Calculations on a neutral N vacancy (next to 1 Cr, 4 Nb and 1 Ta) in Ta2NbCr5N4 in P4mm (48-atom cell) with r2SCAN (remark: doubtful) yield a density of states within about 0.4 eV of the Fermi level of 0.340 states/eV per atom, a spin polarisation near the Fermi level of -6.40 %, a net spin moment of the cell of 8.097 μB and a largest spin moment on one atom of 2.674 μB.
Calculations on the (100) facet of GaY2Si2 in Immm (8.0 Å film) with r2SCAN yield a surface energy of 1.4 J/m².